Simulation summary

| compound | system | method | min. W-Ni interatomic distance, d$_{min}$ [Å] | min. W-Al interatomic distance, d$_{min}$ [Å] | Bader charge of the W solute [e] | GB expansion along the plane normal, referenced to the clean GB [Å] |
|---|---|---|---|---|---|---|
| substitutional W on the Ni site at the Σ5(210)[001] symmetric tilt grain boundary of CsCl-type NiAl | 1.36 solute atoms per nm² | r2SCAN | 2.42 | 2.55 | -1.96 | 0.04 |